compound & symmetry & system & theory & remark & result \\
\hline
CaSc$_2$SiO$_6$ & Cc, No. 9 & - & HSE06 & - & avg. 1NN shell distance (Sc site) 2.066 Å \\
Ca$_3$VN$_3$ & Cmcm, No. 63 & - & r²SCAN & - & calculated E$_{gap}$ 1.06 eV \\
ZrReS$_4$ & - & ultrathin sheet, at the lattice parameters of MoReS$_4$ & r²SCAN & - & ⟨d$_{NN}$⟩ 2.405 Å; geometric thickness (center to center of the outermost atoms) 3.312 Å; average Zr-site bond length (6 nearest neighbors) 2.503 Å \\
Na$_2$OsCl$_6$ & R$\bar{3}$, No. 148 & - & rVV10 & doubtful & calculated E$_{gap}$ 0.00 eV \\